| formula | space group | case | theory | remark | result |
|---|---|---|---|---|---|
| double perovskite IrLa$_{2}$LiO$_{6}$ (011) surface | - | outermost layer 2 Li, subsurface O | r2SCAN | - | work function 2.90 eV |
| half-Heusler PdYSb | - | H$_{\mathrm{i}}$ | HSE06 | - | charge-state transition level (1-/0) referenced to the VBM 0.01 eV; charge-state transition level (1-/0) under the CBM 0.42 eV |
| MnCaF$_{6}$ (100) surface | Fm$\bar{3}$m | outermost layer F, subsurface CaMnF$_{4}$, from the bulk band edges | HSE06 | - | ionisation energy 10.94 eV |
| Bi$_{2}$Mg | P4/nmm | - | r2SCAN+rVV10 | - | formation enthalpy -0.03 eV/atom |
| ZnHgMg$_{2}$S$_{4}$ | I$\bar{4}$2m | Mg$_{\mathrm{Zn}}$ | r2SCAN with HSE06 band edges | further charges may be stable | charge-state transition level (0/2+) referenced to the VBM 0.09 eV; charge-state transition level (0/2+) under the CBM 2.70 eV |
| ZnBa$_{3}$ON$_{2}$ | P4/mmm | N$_{\mathrm{O}}$ | r2SCAN with HSE06 band edges | - | charge-state transition level (1-/0) referenced to the VBM 0.00 eV; charge-state transition level (1-/0) under the CBM 1.29 eV |
| cubic inverse perovskite Ca$_{3}$SiO (210) surface | - | outermost layer half a layer of CaSi, subsurface Ca$_{2}$O | r2SCAN | - | bulk CBM minus lowest unoccupied surface-state energy 0.14 eV; mean in-plane tensile surface stress 0.2 N/m |
| V$_{4}$SiSe$_{4}$S$_{4}$ (210) surface | F$\bar{4}$3m | outermost layer Se (out of VSe), subsurface S (out of SeS$_{2}$), V, SeS (out of SeS$_{2}$), V (out of VSe) and Si | r2SCAN | - | displacement of surface selenium atoms away from the middle of the slab -0.02 Å |
| U$_{2}$N$_{2}$Se (10$\bar{1}$0) surface | P$\bar{3}$m1 | outermost layer half a layer of Se, subsurface UN | r2SCAN | - | work function 3.42 eV |
| KB$_{21}$H$_{18}$ | C2 | v$_{\mathrm{B}}$, 4c site (0.24, 0.19, 0.37), in equilibrium with the host's decomposition products | r2SCAN with HSE06 band edges | - | E$_{form}$ at the VBM (q = +1) 0.63 eV; E$_{form}$ at the VBM (q = 0) 1.64 eV; E$_{form}$ at the VBM (q = -1) 4.45 eV |
| Mg2SnSiP4 | I-4 | Mg on Sn's site | r2SCAN with HSE06 band edges | further charges may be stable | charge-state transition level (2-/1-) referenced to the VBM 0.92 eV; charge-state transition level (2-/1-) under the CBM 1.42 eV |
| LiNbCl6 | R-3 | Mg on Li's site, in the growth that favours it most | r2SCAN+rVV10 with HSE06 band edges | further charges may be stable; The perfect crystal gains by a distortion that a defect or a carrier set off in another calculation, so it is probably unstable at 0 K, and these numbers are for the undistorted form | E$_{form}$ at the VBM (q = +1) -2.27 eV; E$_{form}$ at the VBM (q = 0) 0.35 eV |
| CuNa$_{2}$H$_{3}$ | Cmce | Mg$_{\mathrm{Cu}}$ | r2SCAN with HSE06 band edges | - | charge-state transition level (0/1+) referenced to the VBM 2.65 eV; charge-state transition level (0/1+) under the CBM 1.00 eV; charge-state transition level (1-/0) referenced to the VBM 2.66 eV; charge-state transition level (1-/0) under the CBM 0.98 eV |
| Tl3SbS3 | R3m | Cl on S's site | DD-RSH-CAM | further charges may be stable | charge-state transition level (1-/1+) referenced to the VBM 1.63 eV; charge-state transition level (1-/1+) under the CBM 0.36 eV |
| hexagonal gallium(II) sulfide | - | N$_{\mathrm{S}}$ | r2SCAN+rVV10 with HSE06 band edges | - | zero-phonon line for electron capture in charge state 0 1.82 eV; relaxation energy E$_{rel}$ (electron capture, initial charge 0) 0.24 eV; average phonon energy for electron capture in charge state 0 33 meV; Huang–Rhys factor (lower bound) for electron capture in the 0 charge state 7.2; classical energy barrier to non-radiative electron capture by the defect in charge state 0 2.66 eV; photoluminescence peak energy for radiative recombination of a conduction-band electron with the defect in charge state 0 1.59 eV |
| Ag3TaTe2Se2 | Cmm2 | (001) surface, ending in half a plane of Ag over 2 Te, from the bulk band edges | HSE06 | - | E$_{vac}$ − E$_{CBM}$ 2.77 eV |
| CdHoCsTe$_{3}$ | Cmcm | Pr$_{\mathrm{Cd}}$, at the chemical potential limit most favorable to the defect | r2SCAN+rVV10 with HSE06 band edges | - | E$_{form}$ at the VBM (q = +1) 0.62 eV; E$_{form}$ at the VBM (q = -1) 4.24 eV |
| ZnAl2S4 | Fd-3m | interstitial S, in the growth that favours it most | r2SCAN with HSE06 band edges | - | E$_{form}$ at the VBM (q = -2) 9.95 eV |
| Sr2AlNbO6 | Fm-3m | interstitial H | r2SCAN with HSE06 band edges | - | unpaired-spin count for q = +1 0.00; unpaired-spin count for q = 0 1; unpaired-spin count for q = -1 0.00 |
| HfSiO4 | I41/amd | N on O's site, in the growth that favours it most | r2SCAN with HSE06 band edges | - | defect formation enthalpy with the Fermi energy at midgap 1.32 eV |
| α-aluminum oxide | R$\bar{3}$c | Zr$_{\mathrm{Al}}$–Ti$_{\mathrm{Al}}$ | HSE06 | - | net spin moment at charge +2 0 μ_B; net spin moment at charge +1 1 μ_B; net spin moment at charge 0 2 μ_B; net spin moment at charge -1 1 μ_B |
| monoclinic hafnia | - | Mg$_{\mathrm{Hf}}$–Mg$_{\mathrm{Hf}}$ | PBE0 | the host may rearrange around Mg_Hf–Mg_Hf(0) | pairing energy (positive = bound) for (Mg$_{\mathrm{Hf}}$-Mg$_{\mathrm{Hf}}$)$^{×}$ from Mg$_{\mathrm{Hf}}^{×}$ + Mg$_{\mathrm{Hf}}^{×}$ 0.75 eV |
| V$_{3}$La$_{5}$O$_{7}$Se$_{6}$ (011) surface | Pmmn | outermost layer OSe, subsurface La | r2SCAN | - | mean in-plane tensile surface stress 0.8 N/m |
| Al$_{2}$CaSr$_{5}$O$_{8}$F$_{2}$ | Fmm2 | v$_{\mathrm{Ca}}$ | r2SCAN with HSE06 band edges | - | zero-phonon line for electron capture in charge state -1 4.52 eV; relaxation energy E$_{rel}$ (electron capture, initial charge -1) 1.39 eV; average phonon energy for electron capture in charge state -1 54 meV; Huang–Rhys factor (lower bound) for electron capture in the -1 charge state 25.7; classical energy barrier to non-radiative electron capture by the defect in charge state -1 1.77 eV; photoluminescence peak energy for radiative recombination of a conduction-band electron with the defect in charge state -1 3.13 eV |
| NiAg$_{2}$Ba$_{2}$O$_{2}$Se$_{2}$ (001) surface | I4/mmm | outermost layer half a layer of Ag, subsurface Se | r2SCAN | - | calculated surface band gap 0.53 eV |
| AlCrSbO6 | P42nm | (100) surface, ending in 3 O over AlCrSb | r2SCAN+U | - | energy of occupied surface states above the valence band maximum 0.45 eV; mean in-plane tensile surface stress 1.6 N/m |
| inverse spinel zinc orthostannate | Imma | oxygen vacancy diffusion, ion charge: -2, path: the easiest | HSE06 on a learned potential's paths | - | activation barrier for hopping 1.20 eV |
| bixbyite scandia | - | H$_{\mathrm{i}}$–Mg$_{\mathrm{Sc}}$ | HSE06 | the host may rearrange around Mg_Sc(+1) | pairing energy (positive = bound) for Fermi level at the host's own trapped hole's level -0.08 eV |
| indium(III) bromide (InBr$_{3}$) | R$\bar{3}$ | Zr$_{\mathrm{In}}$ | HSE06 | - | charge-state transition level (0/1+) referenced to the VBM 3.02 eV; charge-state transition level (0/1+) under the CBM 0.78 eV; charge-state transition level (1-/0) referenced to the VBM 3.49 eV; charge-state transition level (1-/0) under the CBM 0.31 eV |
| AlB2-type TaB2 | P6/mmm | dilute Ca solute on Ta's site | r2SCAN | - | solution energy E$_{sol}$ at solute saturation -0.53 eV; volume difference relative to the pure host 4.2 Å³ per solute atom; vacancy–solute binding energy at the most strongly binding neighbor site -0.55 eV |
| AlMnCa$_{2}$O$_{5}$ (101) surface | Ima2 | outermost layer Mn, subsurface CaO$_{2}$ and, on the other side, outermost layer Ca, subsurface O | r2SCAN | - | mean surface energy γ 1.44 J m-2; average tensile surface stress (τ$_{11}$ + τ$_{22}$)/2 -0.4 N/m |
| cubic indium(III) oxide | - | v$_{\mathrm{O}}$–Hf$_{\mathrm{In}}$ | r2SCAN | - | energy of the lowest-lying structure found with net charge +3 and pair distance 4.78 Å, referenced to the closest pair -0.43 eV; energy of the lowest-lying structure found with net charge +3 and pair distance 4.98 Å, referenced to the closest pair -0.40 eV |